Simulation summary

When Ta2NbN3 (R32, #155) is calculated with DFT (PBEsol), the min. optical phonon freq. at Γ (imag. as negative) is 220.8 1/cm.

We ran PET-OMat-S (machine-learned potential) on InSn5 (F222, #22) and found that its min. optical phonon freq. at Γ (imag. as negative) is 12.18 1/cm.

When Pt2Bi3 (P6_3/mmc, #194) is calculated with DFT (PBEsol), the min. optical phonon freq. at Γ (imag. as negative) is 27.16 1/cm.

We ran DFT (PBEsol) on Co2ZnC (Fm-3m, #225) and found that its min. optical phonon freq. at Γ (imag. as negative) is -323.7 1/cm.